| compound | system | method | harmonic wavenumber (intensity-weighted mean) [cm-1] |
|---|---|---|---|
| otherwise hydrogen-covered germanium (110) face | band of the bend of GeH bonded to three Ge (2 modes per cell) beside the reacting site before the step SiH2Cl2(g) → SiHCl2* + H* (at two bonded surface atoms (bare Ge and bare Ge)), simulation cell of 1.4 nm² | PBEsol | 546 |